At the DFT-r2SCAN level, a pair made of a native C interstitial and a S-on-C substitution in 4H-silicon carbide (h configuration on the C sublattice, M(q = +1) = 1 μ_B, M(q = 0) = 0 μ_B, with the q = +1 state metastable) (remark: it has rearranged away from the named sites; such energies were too low in their lab check) shows a vertical emission energy if radiative (electron capture at charge +1) of 1.84 eV and a vertical photoionization energy (hole release from charge +1) of 0.77 eV.

According to DFT-r2SCAN, a pair made of a substitutional Ga impurity and a substitutional Ga impurity in silicon (μ_tot(q = 0) = 0 μB, μ_tot(q = -1) = 1 μB) (remark: such energies were too low in their lab check) has a vertical emission energy if radiative (electron capture at charge 0) of 0.28 eV, a vertical photoionization energy (electron release from charge -1) of 0.63 eV, a vertical emission energy if radiative (hole capture at charge -1) of 0.14 eV and a vertical photoionization energy (hole release from charge 0) of 0.50 eV.

At the DD-r2SCAN level, a Hf-on-Ge substitution in alpha-quartz germanium dioxide (P3121) (μ_tot(q = +1) = 1 μB, μ_tot(q = 0) = 0 μB) (remark: such values missed their lab check) shows a vertical emission energy if radiative (electron capture at charge +1) of 4.79 eV, a vertical photoionization energy (electron release from charge 0) of 7.70 eV, a vertical emission energy if radiative (hole capture at charge 0) of 0.12 eV and a vertical photoionization energy (hole release from charge +1) of 3.04 eV.

At the DFT-HSE06 level, Mg on Hf's site next to a vacancy of O in monoclinic HfO2 (P21/c) (on the O site with 3 Hf neighbours at a mean 2.08 Å, net spin 0 μB at charge 0 and 1 μB at charge -1, in a metastable form at charge 0) (remark: such energies were too low in their lab check) shows a vertical emission energy if radiative (electron capture at charge 0) of 0.14 eV and a vertical photoionization energy (electron release from charge -1) of 2.51 eV.

According to DFT-HSE06, a pair made of the H interstitial and a N-on-O substitution in cubic indium oxide (spin magnetic moments of 1 and 0 μB in charge states +1 and 0, respectively, metastable in charge state 0) (remark: one charge is never the lowest (negative U); the host also self-traps holes; such energies were too low in their lab check) has a vertical emission energy if radiative (hole capture at charge 0) of 0.58 eV.

According to DD-r2SCAN, Na on C's site in C (Fd-3m) (net spin 0 μB at charge +1 and 1 μB at charge 0, in a metastable form at charge 0) (remark: the spin is unsure; may be a broken-symmetry spin state; such values missed their lab check) has a vertical emission energy if radiative (electron capture at charge +1) of 3.50 eV, a vertical photoionization energy (electron release from charge 0) of 3.97 eV, a vertical emission energy if radiative (hole capture at charge 0) of 1.61 eV and a vertical photoionization energy (hole release from charge +1) of 2.09 eV.

At the DFT-HSE06 level, a pair made of the F interstitial and a Hf-on-Si substitution in alpha-quartz silica (P3221) (spin magnetic moments of 1 and 0 μB in charge states 0 and -1, respectively, metastable in charge state -1) (remark: such energies were too low in their lab check) shows a vertical emission energy if radiative (electron capture at charge 0) of 3.81 eV, a vertical photoionization energy (electron release from charge -1) of 7.26 eV, a vertical emission energy if radiative (hole capture at charge -1) of 0.57 eV and a vertical photoionization energy (hole release from charge 0) of 4.01 eV.

At the DFT-r2SCAN level, a pair made of a Ga vacancy and a Mg-on-Ga substitution in gallium nitride (spin magnetic moments of 2 and 3 μB in charge states 0 and -1, respectively, metastable in charge state 0) (remark: may be a broken-symmetry spin state; the spin is unsure; such energies were too low in their lab check) shows a vertical emission energy if radiative (electron capture at charge 0) of 1.63 eV, a vertical photoionization energy (electron release from charge -1) of 2.25 eV, a vertical emission energy if radiative (hole capture at charge -1) of 0.12 eV and a vertical photoionization energy (hole release from charge 0) of 0.73 eV.

At the DFT-HSE06 level, Os on Ti's site in rutile TiO2 (P42/mnm) (net spin 1 μB at charge +3 and 2 μB at charge +2) (remark: depends on the cell's size; the host also self-traps holes; such energies were too low in their lab check) shows a vertical emission energy if radiative (hole capture at charge +2) of 0.40 eV and a vertical photoionization energy (hole release from charge +3) of 1.94 eV.

According to DFT-HSE06, a N-on-O substitution in alpha-alumina (μ_tot(q = +2) = 1 μB, μ_tot(q = +1) = 0 μB) (remark: the spin is unsure; such energies were too low in their lab check) has a vertical emission energy if radiative (electron capture at charge +2) of 5.16 eV and a vertical photoionization energy (hole release from charge +2) of 2.95 eV.

According to HISS, a Fe-on-Zr substitution in monoclinic zirconia (P21/c) (μ_tot(q = -1) = 5 μB, μ_tot(q = -2) = 4 μB) (remark: the host also self-traps holes; such values missed their lab check) has a vertical emission energy if radiative (hole capture at charge -2) of 2.66 eV and a vertical photoionization energy (hole release from charge -1) of 4.75 eV.

According to DD-r2SCAN, a Cu-on-B substitution in cubic boron nitride (spin magnetic moments of 2 and 1 μB in charge states 0 and -1, respectively, metastable in charge state 0) (remark: such values missed their lab check) has a vertical emission energy if radiative (electron capture at charge 0) of 4.01 eV, a vertical photoionization energy (electron release from charge -1) of 4.86 eV, a vertical emission energy if radiative (hole capture at charge -1) of 1.82 eV and a vertical photoionization energy (hole release from charge 0) of 2.67 eV.